DFT results

BeCd2SeTe2 (Imm2), on the lattice of BeZn2SeTe2 | DFT-r2SCAN | electron effective mass: 0.39 m_0
ordered MoOI0.5Cl3.5 (P1, No. 1), at 0.5 gigapascals | r²SCAN+rVV10 | electron effective mass: 1.40 m_0
thiourea (CH4N2S) (Pnma, No. 62), at 8 gigapascals | r²SCAN+D4 | electron effective mass: 1.15 m_0
RbCaCO3F (P-6m2, No. 187) | DFT (LDA) | electron effective mass: 0.56 m_0
halite (NaCl) | DFT (LDA) | electron effective mass: 0.37 m_0
ordered In0.2Sc0.8N (R-3m, No. 166) | DFT-r2SCAN | electron effective mass: 0.41 m_0
C8H18N2Te4 (C2/m), +1.5% biaxial strain in the (100) plane | DFT (LDA) | electron effective mass: 1.24 m_0
Li3PSe4 (Pmn21, No. 31) | DFT-HSE06 (remark: doubtful) | electron effective mass: 0.65 m_0